Task: estimate the GGA-PBEsol result for Y$_3$Au$_2$Zn [P4/mmm, tetragonal].
Answer: formation energy from the elements -0.70 eV per atom

Task: estimate the LDA result for WNb$_2$S$_2$Se$_4$ [P3m1, trigonal].
Answer: computed bandgap energy 0.00 eV

Q: What does GGA-PBEsol give for MgTiPtZn [F$\bar{4}$3m, cubic] (remark: without LO-TO splitting)?
A: The maximum zone-center phonon frequency (no LO-TO splitting) is 300 cm⁻¹.

Q: What does HSE12 give for Al$_3$Ge [Pm$\bar{3}$m, cubic]?
A: The computed bandgap energy is 0.00 eV.

Q: What does LDA give for In$_3$GaAl$_2$N$_6$ [P3m1, trigonal]?
A: The formation energy from the elements is -0.71 eV per atom.

Q: What does BEEF-vdW give for La$_2$IrTe [R$\bar{3}$m, rhombohedral]?
A: The Debye characteristic temperature from elastic data is 195.6 K.

Task: estimate the MACE-MPA-0 (machine-learned potential) result for HfGeTe [P4/nmm] (remark: without LO-TO splitting).
Answer: maximum zone-center phonon frequency (no LO-TO splitting) 167 cm⁻¹

Q: What does PET-OMat-S (machine-learned potential) give for CsRb2Bi3Te2SSe3 [Cm]?
A: The cell volume per atom is 35.5 Å³ per atom.

Task: estimate the r²SCAN result for HfTa2Nb3C6 [P4/mmm].
Answer: formation energy from the elements -0.79 eV per atom

Q: What does PBEsol+D3 give for Ba$_2$La$_4$SO$_7$ [R3m, rhombohedral] (remark: doubtful: it includes the strain energy of another functional's geometry)?
A: The formation energy referenced to the Fd$\bar{3}$m phases of BaLa$_2$O$_4$ and BaLa$_2$S$_4$ is 20.46 meV/atom.

Task: estimate the GGA-PBEsol result for Na$_2$CdSiSe$_4$ [I$\bar{4}$, tetragonal] (remark: without LO-TO splitting).
Answer: maximum zone-center phonon frequency (no LO-TO splitting) 412 cm⁻¹

Task: estimate the GGA-PBEsol result for Lu$_2$ScCo$_3$C$_6$ [C2, monoclinic].
Answer: formation energy from the elements -0.41 eV per atom